CH₃ adsorbate on the NiAl(110) slab with mixed Al–Ni termination and a pre-existing adlayer of 3.2 PF₃ units per nm², in-plane cell area 0.94 nm² by rev-vdW-DF2 -> shortest bond from adsorbate C to surface Al 2.19 Å, shortest bond from adsorbate C to surface Ni 2.24 Å, C-H bond length within the adsorbate 1.11 Å